{"compound": "CH3-terminated amorphous SiO2 (4.1 Si-CH3 nm⁻²)", "system": "C atom (in C6H10; bonded to 2 H and 2 C; one of 2 alike) of reacted 3-hexyne (turned into C7H13 (with CH3 from the slab, on Si)), surface coverage 0.69 nm⁻²", "method": "r2SCAN ΔSCF on r2SCAN+rVV10 geometries", "remark": "its lab check passed, but had no case like this; one small patch, and a learned potential made the glass; other products may be lower", "core-level C 1s binding energy (from the vacuum level of the adsorbate-free surface, calibrated to one measured line) [eV]": 289.42}
{"compound": "am-HfO2 with a surface OH concentration of 6.7 per nm²", "system": "C atom (in C5HF6O2; bonded to 3 F and C; one of 2 alike) of reacted hexafluoroacetylacetone (enol) (split into C5HF6O2 (on Hf) and H (on O)), surface coverage 0.84 nm⁻²", "method": "r2SCAN ΔSCF on r2SCAN+rVV10 geometries", "remark": "its lab check passed, but had no case like this; one small patch, and a learned potential made the glass; other products may be lower", "core-level C 1s binding energy (from the vacuum level of the adsorbate-free surface, calibrated to one measured line) [eV]": 296.88}
{"compound": "Ru(0001) (clean surface)", "system": "C atom (in C13H17HfO; bonded to 3 H and O) of reacted Hf(MeCp)2Me(OMe) (split into C13H17HfO (on Ru) and CH3 (on Ru)), surface coverage 0.63 nm⁻²", "method": "PBEsol ΔSCF on r2SCAN+rVV10 geometries", "remark": "its lab check passed, but had no case like this; other products may be lower", "core-level C 1s binding energy (from the Fermi level, calibrated to one measured line) [eV]": 286.04}
{"compound": "Mo(110) (clean surface)", "system": "C atom (bonded to 2 H, C and Ru, and to Mo of the surface) of intact adsorbed RuCpEt(CO)2, surface coverage 0.89 nm⁻²", "method": "r2SCAN ΔSCF on r2SCAN+rVV10 geometries", "remark": "its lab check passed, but had no case like this", "core-level C 1s binding energy (from the Fermi level, calibrated to one measured line) [eV]": 284.00}